First-principles data

## Cu [Fm-3m, cubic], aluminum as a solute on the (111) face, unreconstructed vicinal (557), A-type steps, 12.4 Å terraces, Al substituting for a surface-layer Cu atom at the step foot, one per 7.6 Å of step length
PBEsol results
remark: converged only to about 0.04 eV
work function change relative to the clean surface: 0.03 eV